DFT results

With DFT-r2SCAN, we obtain for CuGaGeS4 (I-4) (remark: without LO-TO splitting) a maximum zone-center phonon frequency (no LO-TO splitting) of 381 1/cm.

With r2SCAN0, we obtain for BiLuBa$_{2}$O$_{6}$ (R$\bar{3}$) (remark: without LO-TO splitting) a maximum zone-center phonon frequency (no LO-TO splitting) of 744 1/cm.

With DFT-r2SCAN, we obtain for Zn$_{2}$Rb$_{2}$O$_{3}$ (C2/m) (remark: without LO-TO splitting) a maximum zone-center phonon frequency (no LO-TO splitting) of 654 1/cm.

Calculations on SnMn$_{2}$MgO$_{6}$ (R3) with DFT-r2SCAN (remark: without LO-TO splitting) yield a maximum zone-center phonon frequency (no LO-TO splitting) of 619 1/cm.

With HSEsol, we obtain for Zn$_{2}$SiTe$_{4}$ (I$\bar{4}$) (remark: without LO-TO splitting) a maximum zone-center phonon frequency (no LO-TO splitting) of 386 1/cm.

With r2SCANh, we obtain for Lu$_{2}$Si$_{2}$O$_{7}$ (C2/m) (remark: without LO-TO splitting) a maximum zone-center phonon frequency (no LO-TO splitting) of 1117 1/cm.

Calculations on calciotantite (Ta$_{4}$CaO$_{11}$) with r2SCANh (remark: without LO-TO splitting) yield a maximum zone-center phonon frequency (no LO-TO splitting) of 918 1/cm.

Calculations on Ag2HgGeS4 (Pc) with DFT-r2SCAN (remark: without LO-TO splitting) yield a maximum zone-center phonon frequency (no LO-TO splitting) of 377 1/cm.

Calculations on CdMgO$_{2}$ (R$\bar{3}$m) with HSEsol (remark: without LO-TO splitting) yield a maximum zone-center phonon frequency (no LO-TO splitting) of 532 1/cm.

With PBE0, we obtain for K2Cd2Si2O7 (C2221) (remark: without LO-TO splitting) a maximum zone-center phonon frequency (no LO-TO splitting) of 1031 1/cm.

Calculations on Mg$_{3}$La$_{2}$SrSb$_{2}$O$_{12}$ (P1) with r2SCANh (remark: without LO-TO splitting) yield a maximum zone-center phonon frequency (no LO-TO splitting) of 731 1/cm.

Calculations on TaTiNdO$_{6}$ (Pna2$_{1}$) with r2SCANh (remark: without LO-TO splitting) yield a maximum zone-center phonon frequency (no LO-TO splitting) of 871 1/cm.

Calculations on Ag$_{2}$SiO$_{3}$ (P2$_{1}$2$_{1}$2$_{1}$) with DFT-r2SCAN (remark: without LO-TO splitting) yield a maximum zone-center phonon frequency (no LO-TO splitting) of 998 1/cm.

Calculations on ZrGe$_{2}$O$_{6}$ (P$\bar{3}$1m) with DFT-r2SCAN (remark: without LO-TO splitting) yield a maximum zone-center phonon frequency (no LO-TO splitting) of 765 1/cm.

With r2SCAN+U, we obtain for double perovskite TiZnGd$_{2}$O$_{6}$ (remark: without LO-TO splitting) a maximum zone-center phonon frequency (no LO-TO splitting) of 689 1/cm.

Calculations on BiYO$_{4}$ (P2/c) with r2SCANh (remark: without LO-TO splitting) yield a maximum zone-center phonon frequency (no LO-TO splitting) of 664 1/cm.